Calculated properties

Formula & Symmetry & Case & Theory & Remark & Result \\
\hline
Sr4Ru2O9 & P321 & - & r²SCAN & - & volume per atom 14.5 A^3/atom \\
cubic ordered Mg₀.₇₅Hg₀.₂₅Te & #215 & electrons in the conduction band & HSE06 + spin-orbit coupling & - & Seebeck coefficient (1e+18 cm⁻³ doping, 600 K) -402 μV K⁻¹; Seebeck coefficient (1e+19 cm⁻³ doping, 600 K) -219 μV K⁻¹; Seebeck coefficient (1e+20 cm⁻³ doping, 600 K) -82 μV K⁻¹ \\
rhombohedral TlBS₂ & #166 & - & r²SCAN & - & E_hull 0.0 meV atom⁻¹; atomisation energy per atom 4.10 eV atom⁻¹; crystallographic density Dx 5.42 g/cm3; formation energy with SOC -0.518 eV atom⁻¹ \\
CuBO2 & I-42d & holes & HSE06 + spin-orbit coupling & The holes are so heavy that they may hop rather than move in bands, which the calculation assumes & peak thermoelectric power factor per relaxation time at 300 K 20 ×10¹⁰ W/(m K² s); peak thermoelectric power factor per relaxation time at 600 K 21 ×10¹⁰ W/(m K² s); peak thermoelectric power factor per relaxation time at 900 K 17 ×10¹⁰ W/(m K² s) \\
orthorhombic Mo₂Sr₃N₆ & #44 & electrons in the conduction band & HSE06 + spin-orbit coupling & - & Seebeck coefficient (1e+18 cm⁻³ doping, 300 K) -515 μV K⁻¹; Seebeck coefficient (1e+19 cm⁻³ doping, 300 K) -317 μV K⁻¹; Seebeck coefficient (1e+20 cm⁻³ doping, 300 K) -127 μV K⁻¹; Seebeck coefficient (1e+21 cm⁻³ doping, 300 K) -40 μV K⁻¹ \\
tetragonal TiCu₄Te₄ & #121 & - & r²SCAN & - & maximum thickness-shear electromechanical coupling coefficient k² 0.4 %; highest e31,f under substrate clamping 0.12 C m⁻²; maximum thin-film energy harvesting figure of merit 0.13 GPa \\
rammelsbergite (NiAs₂) & #58 & - & r²SCAN & - & pressure coefficient of the highest-frequency mode 4.5 cm-1/GPa; −∂ln ν/∂ln V for the topmost phonon mode 1.90; minimum mode Grüneisen parameter γ_min (ω ≥ 50 cm-1) 0.5; K 124 GPa \\
monoclinic Al₃AsTe₃ & #8 & - & HSE06 + spin-orbit coupling & - & thermoelectric power of the undoped crystal along its lowest-resistivity direction at 600 K 305 μV K⁻¹; thermoelectric power of the undoped crystal along its lowest-resistivity direction at 900 K 161 μV K⁻¹; Seebeck coefficient S of the undoped material at 600 K along the axis of second-highest conductivity -872 μV K⁻¹; Seebeck coefficient S of the undoped material at 900 K along the axis of second-highest conductivity -660 μV K⁻¹; thermopower S at 600 K (undoped, direction of third-highest electrical conductivity) -970 μV K⁻¹; thermopower S at 900 K (undoped, direction of third-highest electrical conductivity) -699 μV K⁻¹ \\
tetragonal NaLi₃N₄H₈ & #82 & - & r²SCAN & - & frequency of the highest phonon mode 3489 cm^-1; average phonon frequency 974 cm^-1; Debye temp. (from avg. phonon frequency) 1868 K; width of the widest forbidden frequency range between phonon bands 1812 cm^-1; zero-point vibrational energy 181.1 meV atom⁻¹; heat capacity per unit mass at constant volume and 298 K 2.13 J/(g K) \\
hexagonal Ta₃Se₄ & #176 & - & r²SCAN & - & vibrational free energy at 50 K 29 meV atom⁻¹; vibrational free energy at 100 K 26 meV atom⁻¹; vibrational free energy at 200 K 6 meV atom⁻¹; vibrational free energy at 298 K -24 meV atom⁻¹; vibrational free energy at 600 K -160 meV atom⁻¹; vibrational free energy at 1000 K -400 meV atom⁻¹ \\
hexagonal Na₂O₂ & #189 & - & r²SCAN & signs depend on the cell's orientation & second-order NLO tensor element d11 -0.32 pm/V \\
NaYP2O7 & P21 & - & r²SCAN & - & powder SHG coefficient 0.50 pm/V; maximum second-order NLO coefficient d for co-polarized fundamental and SH waves 0.87 pm/V; Miller coefficient 0.144 pm/V \\
cubic RhMnTiSi & #216 & T/K = 300 & r²SCAN & - & 100 × F_cubic/F_harmonic at classical thermal displacements 10; percentage contribution of four-phonon processes to the scattering of heat-carrying phonons 5; percent of lattice heat conduction due to interband phonon tunneling 1 \\
vacancy-ordered double perovskite PtCs₂Br₆ & - & - & r²SCAN+rVV10 & - & rms vibrational amplitude of cesium along a single axis at T = 0 K 0.049 Å; rms vibrational amplitude of platinum along a single axis at T = 0 K 0.034 Å; rms vibrational amplitude of bromine along a single axis at T = 0 K 0.051 Å \\
trigonal NbTaBaS₆ & #143 & - & r²SCAN & - & powder SHG coefficient 30.7 pm/V; maximum second-order NLO coefficient d for co-polarized fundamental and SH waves 44.1 pm/V; Miller coefficient 0.077 pm/V \\
Mg4VO5 & I4/m & - & r²SCAN+U and HSE06 & - & static dielectric constant 9.5 \\
tetragonal AlZn₂AgTe₄ & #121 & T/K = 300 & r²SCAN+rVV10 & - & phonon frequency below which 50% of the heat is carried for a grain size of 100 nm 40 cm^-1; phonon frequency below which 90% of the heat is carried for a grain size of 100 nm 95 cm^-1 \\
monoclinic Cr₅RbS₈ & #12 & - & r²SCAN & - & E_hull 0.0 meV atom⁻¹; atomisation energy per atom 4.14 eV atom⁻¹; crystallographic density Dx 3.76 g/cm3 \\
hexagonal ZrS₂ & #186 & - & r²SCAN and r²SCAN+rVV10 & signs depend on the cell's orientation & r33 (ionic) -0.02 pm/V; r51 (ionic) -1.07 pm/V; r13 (ionic) 0.03 pm/V \\
tetragonal VAg₂LiO₄ & #82 & - & r²SCAN & - & average on-site IFC (Li) 76 N/m; average on-site IFC (Ag) 47 N/m; average on-site IFC (V) 721 N/m; average on-site IFC (O) 214 N/m \\
Ru2ZrGe & Fm-3m & - & r²SCAN & may be too low, without LO-TO splitting & frequency of the highest phonon mode 306 cm^-1 \\
monoclinic NbFeCa₂O₆ & #14 & - & r²SCAN+U & - & vibrational free energy at 50 K 63 meV atom⁻¹; vibrational free energy at 100 K 61 meV atom⁻¹; vibrational free energy at 200 K 53 meV atom⁻¹; vibrational free energy at 298 K 37 meV atom⁻¹; vibrational free energy at 600 K -50 meV atom⁻¹; vibrational free energy at 1000 K -220 meV atom⁻¹ \\
monoclinic Ca₂Ba₃Ge₂N₆ & #15 & - & r²SCAN & - & maximum polar-mode LO frequency ωLO 740 cm^-1 \\
tetragonal Zn₂AgBO₄ & #121 & - & r²SCAN & without LO-TO splitting & highest optical phonon frequency at Γ 869 cm^-1 \\